Computed values

Compound  Space group  Functional  Result
Na2Ba3Te2F4  I4/mmm, #139  r²SCAN+rVV10  density 4.78 g/cm^3; E_compound − E_competing phases 31 meV/atom; atomization energy per atom 4.57 eV per atom
Ti3Tc2H2  I4/mmm, #139  r2SCAN  density 7.05 g/cm^3; E_compound − E_competing phases 9 meV/atom; DOS at E_F 0.40 per eV per atom
AgCdVO4  Fdd2, #43  r2SCAN  density 5.83 g/cm^3; E_compound − E_competing phases 37 meV/atom; atomization energy per atom 4.58 eV per atom
RbAl3P6O20  C222_1, #20  r2SCAN  density 2.91 g/cm^3; E_compound − E_competing phases -7 meV/atom; atomization energy per atom 5.64 eV per atom